Simulation summary

Within r²SCAN, trigonal Pb₃C₂Ge (space group P3m1) is found to have a density of states within about 0.4 eV of the Fermi energy of 0.187 states/eV per atom.

Mg substituting for Hg in PtHg4 (space group Im-3m) (5% Mg) was studied in r²SCAN, where its density of states within about 0.4 eV of the Fermi energy equals 0.181 states/eV per atom.

trigonal Ta₃Pb₃SeS₅ (space group P31m) was studied in GGA-PBE (remark: doubtful), where its density of states within about 0.4 eV of the Fermi energy equals 0.322 states/eV per atom.

Al substituting for Si (6-fold site) in Ir2Si3 (space group P-3m1) (1 in 18) was studied in GGA-PBE, where its density of states within about 0.4 eV of the Fermi energy equals 0.206 states/eV per atom.

Within GGA-PBEsol, the point defect Mn_Co in cubic Co₃NiSi₈ (space group Pm3̄m) (1 out of 6) is found to have a density of states within about 0.4 eV of the Fermi energy of 0.368 states/eV per atom, a degree of spin polarisation around E_F of -5.94 %, a total spin moment per cell of 0.572 Bohr magnetons and a largest local magnetic moment (spin contribution) of 0.469 Bohr magnetons.

Within r2SCAN+D3(BJ), the point defect Teᵢ× in trigonal Hf₂SSe₂Te (space group P3m1) (supercell size: 24 atoms) (remark: doubtful) is found to have a density of states within about 0.4 eV of the Fermi energy of 0.091 states/eV per atom.

The point defect As_Si in rhombohedral Li₂Si (space group R3̄m) (1 out of 8) was studied in GGA-PBEsol, where its density of states within about 0.4 eV of the Fermi energy equals 0.200 states/eV per atom.

Within r²SCAN, the point defect Pt_Co in B2 CoSi (doped with 25% platinum) (remark: doubtful) is found to have a density of states within about 0.4 eV of the Fermi energy of 0.531 states/eV per atom and a degree of spin polarisation around E_F of -50.16 %.

The point defect Cᵢ× in cubic Sc₄C₃N (space group Pm3̄m) (supercell size: 32 atoms) was studied in GGA-PBEsol, where its density of states within about 0.4 eV of the Fermi energy equals 0.498 states/eV per atom.

The point defect Ta_Ti in trigonal Ag₂CdTiO₄ (space group P3̄m1) (1 out of 4) was studied in GGA-PBE (remark: doubtful), where its density of states within about 0.4 eV of the Fermi energy equals 0.704 states/eV per atom.

orthorhombic Hf₃ZnN (space group Cmcm) was studied in DFT-LDA, where its density of states within about 0.4 eV of the Fermi energy equals 0.612 states/eV per atom.

Within vdW-DF-C09, the point defect S_As× in monoclinic Sb₂AsS₂ (space group C2/m) (supercell size: 30 atoms) is found to have a density of states within about 0.4 eV of the Fermi energy of 0.118 states/eV per atom.

The point defect V_Ta× in trigonal TaMoSSe₃ (space group P3m1) (supercell size: 24 atoms) was studied in DFT-LDA, where its density of states within about 0.4 eV of the Fermi energy equals 0.253 states/eV per atom.

A neutral Os vacancy in EuOs4Sb12 (space group Im-3) (34-atom cell) was studied in GGA-PBE (remark: doubtful), where its density of states within about 0.4 eV of the Fermi energy equals 0.473 states/eV per atom and its degree of spin polarisation around E_F equals 32.48 %.

The point defect P_N (site 2 of 2) in orthorhombic HfTi₂N₃ (space group Immm) (doped with 16.7% phosphorus) was studied in GGA-PBEsol, where its density of states within about 0.4 eV of the Fermi energy equals 0.423 states/eV per atom.

Sn substituting for Ti in HfTiN2 (space group P4/mmm) (1 in 8) was studied in r²SCAN, where its density of states within about 0.4 eV of the Fermi energy equals 0.368 states/eV per atom.